[r²SCAN] tetragonal La₂Ni₄CuGe₃ [P4̄m2, #115]: electronic density of states at the Fermi level N(E_F) = 0.67 per eV per atom
[r²SCAN] V2RuIr [Amm2]: magnetic moment = 0.00 Bohr magnetons per atom